First-principles data

CaZnSe2 (space group P-4m2, no. 115), (001) surface by r2SCAN+rVV10 => surface formation energy 0.27 J m⁻²
Ba2Ca2GeSbF (space group I4mm, no. 107) by r2SCAN => magnetization M 0.00 Bohr magnetons per atom